DFT results

With r2SCAN, we obtain for AgNbO3 (Cmcm) a net moment of 0.0 μB/atom.
With r2SCAN, we obtain for lead diiodide (P6_3/mmc) a net moment of 0.0 μB/atom.
Calculations on LiAuCl2 (P6_3/mmc) with r2SCAN+rVV10 yield a density of 5.54 g/cm³, an energy above competing phases of 39 meV/atom and a cohesive energy of 3.21 eV/atom.
Calculations on CsHgPb (I-4) with r2SCAN yield a density of 6.51 g/cm³, an energy above competing phases of 89 meV/atom and a cohesive energy of 1.56 eV/atom.